Within r2SCAN+rVV10, KTlPb₂S₃ (Pm) is found to have an E_form of -0.7 eV atom⁻¹.
UPdBi (P63mc) was studied in r2SCAN, where its cell volume per atom equals 25 Å³/atom.
LiLa₂TaO₆ (P2₁/c) was studied in PBE, where its cell volume per atom equals 13 Å³/atom.
Within PBE+U, NaMnAsPO₇ (P1) (element: Na) is found to have an average sodium binding energy Eb of 4.41 eV atom⁻¹, an average potential vs. Na metal for complete Na removal of 4.41 V and a relative volume increase over the lattice with all sodium extracted of 15.1 %.